DFT results

AlInSe2 (Cm)
functional: DFT-PBEsol
remark: doubtful: it relaxed to a cell whose proportions differ from the given one's by over 8%
G_VRH: 29.41 GPa
Hill-averaged Young's modulus: 74.10 GPa
elastic stiffness c11: 93.06 GPa
elastic stiffness c12: 33.52 GPa
elastic stiffness c13: 29.35 GPa
elastic stiffness c33: 92.41 GPa

ordered Mg0.4Cd0.6Te (No. 119), +2.4% uniaxial strain along [100], other dimensions held
functional: DFT-PBEsol
minimum optical phonon frequency ω_min at the Γ point (imaginary modes negative): 28.92 cm⁻¹

CoNbO3 (R-3)
functional: DFT-r2SCAN
highest spin magnetic moment among all atomic sites: 2.103 μ_B

BeMg3Se4 (No. 160)
functional: SOGGA
remark: doubtful: it includes the strain energy of another functional's geometry
formation energy per atom: -0.96 eV atom⁻¹

MgNb2Ni3 (No. 123), -0.8% biaxial strain in the (001) plane
functional: MGGAC
N(E) within ~0.2 eV of EF: 0.649 states/eV per atom

Sb4AsPS4 (Cm)
functional: r2SCAN+D3(BJ)
max. Γ phonon freq. (computed cell): 362.0 cm⁻¹
ΔE_mix vs. C2/m Sb2AsS2 and C2/m Sb2PS2: 3.879 meV atom⁻¹

IrC2 (No. 71)
functional: DFT (LDA)
cell volume per atom: 9.5 Å3/atom

YFe2Ga2C (No. 123), +1.5% biaxial strain in the (001) plane
functional: DFT-HSE06
remark: without LO-TO splitting
highest Γ-point phonon frequency: 502 cm⁻¹

GeSi3O8 (P-4)
functional: rigid-ion Morse (force field)
remark: doubtful
cell volume per atom: 17.9 Å3/atom

NaSr2LaTe4 (No. 10)
functional: DFT (LDA)
electron effective mass: 0.37 m0

B5P3Sb2 (No. 160)
functional: DFT (LDA)
cell volume per atom: 13.7 Å3/atom

Hg2Zn2SSe3 (No. 160)
functional: DFT (LDA)
cell volume per atom: 24.0 Å3/atom